At the r²SCAN level, Ba2Ca2SiGeS8 [Pm, #6] shows a volume of 25.3 Å^3/atom.
According to LDA (VWN), potassium aluminum fluoride (KAl2F7) [Cmmm, #65] has a computed E_g of 6.35 eV.